DFT results

ωB97M-V/SMD//B3LYP-D4 with no outer waters predicts that [La(C3H2O4)(OH)(H2O)6] (solvent: water) (distorted dodecahedral, singlet, ligand bound by 1 carboxyl O; ligand, in any protonation state: malonate) has a La partial atomic charge (IAO) of 1.69 e, an IAO charge of malonate of -1.53 e, a ⟨q_IAO⟩ of the H₂O ligands of 0.08 e, an intrinsic atomic orbital (IAO) charge of the hydroxo ligand of -0.61 e and a most positive IAO partial charge among the hydrogen atoms of 0.426 e.